DFT results

Calculations on S substituting for As (site 2 of 2) in In4As3Sb (P-4m2) (1 in 12) with mBEEF (remark: doubtful: it includes the strain energy of another functional's geometry) yield an energy of substitution of -0.22 eV.

With DFT (r2SCAN), we obtain for a Te-for-Mo substitution (site 1 of 2) in β′-MoO3 (1 in 8) (remark: doubtful: the cell isn't fully relaxed) an energy of substitution of 4.96 eV.

With hybrid DFT (HSE06), we obtain for a Ge-for-Ti substitution in B11 TiAu (P4/nmm) (1 in 16) an energy of substitution of 0.90 eV.

Calculations on a Bi-for-Pd substitution in PdSnF6 (P-31c) (1 in 6) with DFT (PBEsol) yield an energy of substitution of -4.83 eV.

Calculations on a Hf-for-Ta substitution in TaCoSi (Pnma) (1 in 8) with hybrid DFT (HSE06) yield an energy of substitution of -0.22 eV.

With SevenNet-l3i5 (machine-learned potential), we obtain for a Li-for-Mg substitution (site 2 of 3) in Mg5RhCu4 (P4/mmm) (1 in 20) an energy of substitution of 0.19 eV.

Calculations on a Bi-for-Ge substitution in SrCuPtGe2 (I-4m2) (1 in 10) with BEEF-vdW yield an energy of substitution of 0.21 eV.

Calculations on a Sr-for-Mo substitution in majindeite (Mg2Mo3O8) (1 in 6) with DFT (PBEsol) (remark: doubtful: the reference from which the result counts may be unsound) yield an energy of substitution of 1.21 eV.

With hybrid DFT (HSE06), we obtain for an As-for-Ge substitution in V6AlGe (Pm-3) (1 in 4) (remark: doubtful) an energy of substitution of -0.87 eV.

With optB88-vdW, we obtain for La substituting for Sr in SrPdAg4 (F-43m) (1 in 4) an energy of substitution of -0.31 eV.

Calculations on a Hg-for-Au substitution in Au2Cu (I4/mmm) (1 in 18) with DFT (PBEsol) (remark: doubtful) yield an energy of substitution of 0.23 eV.

With DFT (r2SCAN), we obtain for a C-for-N substitution in LaNiSiN (P4/nmm) (1 in 8) an energy of substitution of 2.56 eV.